Simulation summary

According to spin-polarised G₀W₀@HSE06 (with r2SCAN+U's spin-orbit coupling added), Fe2GeO4 (space group Fd-3m) (start: HSE06) has a fundamental gap from one-shot GW on top of HSE06 including spin–orbit effects of 2.55 eV, a splitting between majority- and minority-spin CBMs (HSE06-based G0W0, SOC included) of 0.00 eV and an energy of the lowest unoccupied d state above the CBM (G0W0 on HSE06, with SOC) of 1.33 eV.
According to r2SCAN, tetragonal AlCu3S4 (space group I-42m, No. 121) has a mean atomic volume of 17.9 Å^3/atom.
At the r2SCAN+rVV10 level, trigonal Sn2Bi2S5 (space group P-3m1, No. 164) shows a bulk modulus B_0 of 41 GPa.
According to r2SCAN, orthorhombic Pt3Co13 (space group Amm2, No. 38) has a density of 11.96 g/cm^3, a decomposition energy (negative if stable) of 72 meV per atom, an atomisation energy per atom of 4.92 eV atom⁻¹ and a density of states at the Fermi level of 0.77 per eV per atom.
At the the RPA on a reaction (on r2SCAN's orbitals) level, hexagonal Al2CoZr6 (space group P-62m, No. 189) shows a RPA energy release (−ΔE) for the H2 uptake reaction of 1.43 eV per molecule.
According to G₀W₀@r2SCAN, before the exciton, orthorhombic Ag3PTe4 (space group Pmn21, No. 31) has a computed G0W0 band gap without excitonic effects of 0.52 eV.
According to HSE06, germanium-I has a computed bandgap energy of 0.77 eV.
According to r2SCAN, the (0001) trigonal Rh7Ni2 surface (space group P-31m, No. 162) has a work function of 5.07 eV.
At the r2SCAN+rVV10 level, the (100) orthorhombic Ag2GeSeS2 surface (space group Cmc21, No. 36) shows a surface energy per unit area of 0.31 J/m^2.
According to the RPA on a reaction (on r2SCAN's orbitals), KIrSe2 (space group P-3m1) has an energy cost of releasing solid selenium (RPA) of 0.70 eV per Se atom.
At the derived from r2SCAN and from the RPA on formation and cohesion (on r2SCAN's orbitals) level, tetragonal Pt4CaGe2 (space group P42/mnm, No. 136) shows a formation energy difference (RPA − DFT) of 0.06 eV atom⁻¹.
At the r2SCAN level, Ti3Mn2Ag (space group P4/mmm) shows a bulk modulus B_0 of 151 GPa.